DFT results

With DFT (PBEsol), we obtain for Mg_i in zinc-blende ZnS (#216) (minimum-energy geometry along the jump path) (remark: a rival form or path lies close; not checked against measurements) a triply degenerate eigenvalue of the elastic dipole tensor (q = +2, E_F = E_v, > 0 for dilatation of the crystal) of 12.7 eV.